{"compound": "AlGa4As4Sb", "space_group": "R3m, No. 160", "method": "SevenNet-l3i5 (machine-learned potential)", "remark": "without LO-TO splitting", "top zone-centre optical mode [cm⁻¹]": 337}
{"compound": "Cu2ZnSiSe3Te", "space_group": "Cm", "system": "neutral Se vacancy (site 1 of 2), 32-atom cell, from the pure elements", "method": "r2SCAN+D3(BJ)-ATM", "formation enthalpy [eV]": 3.0}
{"compound": "ordered PdSe0.5S1.5", "space_group": "P2_1, No. 4", "system": "(100) slab, d_slab = 17.3 Å", "method": "MS-PBEl", "IP [eV]": 4.7}
{"compound": "TaRuFeAl", "space_group": "F-43m", "method": "HSE06 hybrid DFT", "remark": "doubtful: it includes the strain energy of another functional's geometry", "enthalpy of formation [eV per atom]": -0.5}
{"compound": "MgLaRu", "space_group": "P31m", "system": "neutral La vacancy, 27-atom cell", "method": "DFT (PBEsol)", "density of states within about 0.4 eV of the Fermi energy [states/eV per atom]": 0.602}
{"compound": "Sn3Ti2Se10", "space_group": "C2/m, No. 12", "system": "freestanding sheet, 1L nanosheet", "method": "rVV10", "energy of cleavage [J/m2]": 0.4}
{"compound": "Mo5Ta7", "space_group": "Cmmm, No. 65", "system": "substitutional Zr on the Ta site (next to 8 Ta), 1/14 substitution", "method": "r2SCAN meta-GGA", "density of states within about 0.4 eV of the Fermi energy [states/eV per atom]": 0.837}
{"compound": "In2Ni8P", "space_group": "P4/mmm, No. 123", "method": "r2SCAN meta-GGA", "cell parameter a [Å]": 3.662, "unit-cell parameter c [Å]": 10.09}